First-principles data

gas-phase ion-pair formation e⁻ + AlMe(OMe)2 → AlMe(OMe)⁺ + OCH3⁻ + e⁻ / ωB97M-V//ωB97X-D3(BJ) (remark: not checked against measurements) / thermochemical threshold at 0 K 9.74 eV
gas-phase dissociative attachment (e + Mo(C4H6)(CO)3 → CO + Mo(C4H6)(CO)2⁻), ligand: butadiene / B2GP-PLYP-D3(BJ)//ωB97X-D3(BJ) (remark: not checked against measurements) / thermochemical threshold at 0 K 0.56 eV